Computed values

With r²SCAN-D4/SMD//B3LYP-D4, we obtain for the aqueous cleavage of the Si-Si bond of SiH2F-SiH3 (a cluster model of silicon) by HF (3 further explicit waters, etchant at 1 mol/L, associative path) (remark: this method missed its lab check; the change with temperature is unreliable) a decadic logarithm of the Eyring–Polanyi rate per bond in s⁻¹ at 80 °C with etchant at 1 mol dm⁻³ of 0.0.
Calculations on acid hydrolysis of the Si–O bond in the SiO$_2$ cluster model Si(OSiH$_3$)$_3$-OSiH$_3$ by aqueous H$_3$O⁺ (associative pathway, 3 additional explicit waters, etchant concentration 1 mol/L) with PBE0-D3(BJ)/SMD//B3LYP-D4 (remark: this method missed its lab check; the change with temperature is unreliable; the vibrations don't confirm a saddle; probably too high, as the hydronium must stay beside the bond) yield a decadic logarithm of the Eyring–Polanyi rate per bond in s⁻¹ at 80 °C with etchant at 1 mol dm⁻³ of -3.9 and a decadic logarithm of the Eyring–Polanyi rate per bond in s⁻¹ at 160 °C with etchant at 1 mol dm⁻³ of -2.9.
With LC-ωPBE-D3(BJ)/SMD//B3LYP-D4, we obtain for the aqueous cleavage of the Ta-N bond of TaO(OH)2-NHTaO(OH)2 (a cluster model of the oxidised surface of a nitride of Ta) by F⁻ (3 further explicit waters, etchant at 1 mol/L, a path on which the metal first binds the new group) (remark: this method missed its lab check; the change with temperature is unreliable; the metal has fewer neighbors than in many solids, so may react far more easily than its film; the metal may hold too few waters; ωB97M-V's barriers on metals are below measured ones; forms with a further bridge, which can be much lower, were left out) a decadic logarithm of the Eyring–Polanyi rate per bond in s⁻¹ at 80 °C with etchant at 1 mol dm⁻³ of 4.8.
Calculations on the aqueous cleavage of the Ti-N bond of Ti(OOH)(OH)2-NHTi(OH)3 (a cluster model of titanium nitride in peroxide) by HF with H3O⁺ (with 3 extra waters treated explicitly, 1 mol L⁻¹ preassembled etchant, metal first coordinates the incoming group) with r²SCAN-D4/SMD//B3LYP-D4 (remark: this method missed its lab check; the change with temperature is unreliable; rough, as its top isn't a saddle; the metal has fewer neighbors than in many solids, so may react far more easily than its film; the metal may hold too few waters; ωB97M-V's barriers on metals are below measured ones; forms with a further bridge, which can be much lower, were left out) yield a lg(k/s⁻¹) per bond from Eyring theory at 80 °C and c(preassociated etchant) = 1 mol/L of 9.8.
With PBE0-D3(BJ)/SMD//B3LYP-D4, we obtain for the aqueous cleavage of the Si-O bond of Si(OSi(OH)3)2(OH)-OSi(OH)3 (a cluster model of SiO2) by acid hydrolysis with H3O⁺ (associative pathway, 3 additional explicit waters, etchant concentration 1 mol/L) (remark: this method missed its lab check; the change with temperature is unreliable; probably too high, as the hydronium must stay beside the bond) a decadic logarithm of the Eyring–Polanyi rate per bond in s⁻¹ at 80 °C with etchant at 1 mol dm⁻³ of -3.4 and a decadic logarithm of the Eyring–Polanyi rate per bond in s⁻¹ at 160 °C with etchant at 1 mol dm⁻³ of -2.6.
With r²SCAN-D4/SMD//B3LYP-D4, we obtain for hydrolysis of Si(CH$_3$)(OH)$_2$–NHSiH$_3$ (a cluster mimicking SiCN) at the Si–N bond promoted by H$_3$PO$_4$(aq) (associative pathway, 3 additional explicit waters, etchant concentration 1 mol/L) (remark: this method missed its lab check; the change with temperature is unreliable; ωB97M-V's Si-N barriers are far below those from measured etch rates) a decadic logarithm of the Eyring–Polanyi rate per bond in s⁻¹ at 80 °C with etchant at 1 mol dm⁻³ of 5.1 and a decadic logarithm of the Eyring–Polanyi rate per bond in s⁻¹ at 160 °C with etchant at 1 mol dm⁻³ of 4.4.
Calculations on aqueous-phase scission of the gallium–arsenic bond in Ga(OH)$_2$(H$_2$O)-AsH$_2$ (a molecular model for GaAs) by HCl (3 more waters included explicitly, 1 mol dm⁻³ etchant with its components already associated, proceeds directly with no adduct) with DLPNO-CCSD(T)/CBS//B3LYP-D4 plus ωB97M-V/SMD solvation (remark: this method missed its lab check; the change with temperature is unreliable; a lower path may exist; the metal has fewer neighbors than in many solids, so may react far more easily than its film; the metal may hold too few waters; ωB97M-V's barriers on metals are below measured ones) yield a lg(k/s⁻¹) per bond from Eyring theory at 80 °C and c(preassociated etchant) = 1 mol/L of -0.3.
With PBE0-D3(BJ)/SMD//B3LYP-D4, we obtain for aqueous Si-N scission with HF$_2$⁻ as the etching species (Si(NH$_2$)$_3$-NHCH$_3$ cluster for SiCN) (associative pathway, 3 additional explicit waters, etchant concentration 1 mol/L) (remark: this method missed its lab check; the change with temperature is unreliable; ωB97M-V's Si-N barriers are far below those from measured etch rates) a decadic logarithm of the Eyring–Polanyi rate per bond in s⁻¹ at 80 °C with etchant at 1 mol dm⁻³ of 6.6.